{"compound": "fluorite-type NiSi₂", "method": "HSE06 hybrid DFT", "electronic density of states near the Fermi level (within about 0.2 eV) [states/eV per atom]": 0.238, "mean Fermi velocity ⟨vF⟩ [10⁵ m/s]": 7.628}
{"compound": "Zn₂NbTi", "space_group": "P4/mmm", "system": "+2% strain applied along the [100] axis", "method": "HSE06 hybrid DFT", "electronic density of states near the Fermi level (within about 0.2 eV) [states/eV per atom]": 0.478, "mean Fermi velocity ⟨vF⟩ [10⁵ m/s]": 5.123, "energy relative to the unstrained structure [meV/atom]": 2.803, "uniaxial stress (tension positive) [GPa]": 2.951}
{"compound": "ScHf2Cu3", "space_group": "P4/mmm", "system": "on the lattice of ScHf2Rh3", "method": "r2SCAN meta-GGA", "electronic density of states near the Fermi level (within about 0.2 eV) [states/eV per atom]": 1.060, "orientationally averaged unscreened plasma frequency [eV]": 4.377, "basal-plane Drude plasma energy ħω_p [eV]": 4.447, "Drude ħω_p (c-axis component) [eV]": 4.235, "(ρλ)_avg over directions [10⁻¹⁶ Ω m²]": 9.348, "in-plane ρλ product [10⁻¹⁶ Ω m²]": 8.721}
{"compound": "InZnSm₂", "space_group": "P4/mmm", "method": "DFT-LDA", "electronic density of states near the Fermi level (within about 0.2 eV) [states/eV per atom]": 6.114, "mean Fermi velocity ⟨vF⟩ [10⁵ m/s]": 0.536, "spin polarisation near the Fermi level [%]": 89.83, "highest spin moment of any atom [Bohr magnetons]": 5.669}